Computed values

Pd4Co5 in No. 139, treated as non-magnetic
functional: r²SCAN
average volume per atom: 12 Å3/atom

Li10SiP2Se12 in No. 105, uniaxially strained by +1% along [100], zero transverse strain
functional: HISS
calculated lowest direct band-gap energy E_dir: 2.997 eV

RbKS5 in Cm
functional: r²SCAN
minimum optical phonon frequency ω_min at the Γ point (imaginary modes negative): 46.94 cm-1
⟨ε∞⟩: 3.358
zero-frequency electronic refractive index (directional average): 1.833

MgCdS2 in P-4m2, on the lattice of MgCdSe2
functional: HSE06
calculated band gap Eg: 2.6 eV

K2SI3Br3 in Fmm2
functional: HSE06
lattice constant a: 10.71 Å
lattice parameter b: 10.99 Å
c lattice constant: 10.96 Å
calculated density: 3.762 g/cm^3
mean nearest-neighbour (NN) spacing: 2.850 Å
d_min(I–first shell): 2.645 Å

La4Pd3Rh in No. 2, ordered P1 structure with 25% unlike-atom pairs
functional: GGA-PBEsol
average volume per atom: 24 Å3/atom

Bi2PS2 in No. 12
functional: r²SCAN
heat of formation: -0.2 eV per atom

MgMo5Se8 in F-43m
functional: MACE-MPA-0 (machine-learned potential)
longitudinal sound speed in the polycrystalline material: 4.442 km s⁻¹
aggregate shear-wave velocity VS: 1.546 km s⁻¹
θD from the mean sound velocity: 187.7 K

Ga2B5N6P in No. 160, (0001) in-plane biaxial strain of +2%, no out-of-plane cell relaxation
functional: GFN1-xTB (tight binding)
calculated lowest direct band-gap energy E_dir: 0.728 eV

CrAl in No. 129
functional: r²SCAN
calculated band gap Eg: 0.0 eV

Zr2Sc4FeAs2 in No. 38
functional: GGA-PBEsol
heat of formation: -0.7 eV per atom

AsOF in P41212
functional: HSE03
calculated band gap Eg: 3.3 eV